Q: What does DFT (r2SCAN) give for NaLi₂AcP₂ (P-3m1, #164) (under biaxial strain of -4.5% in the (0001) plane, other dimensions fixed)?
A: The energy relative to the unstrained cell is 39.10 meV/atom and the mean in-plane stress, positive in tension is -7.546 GPa.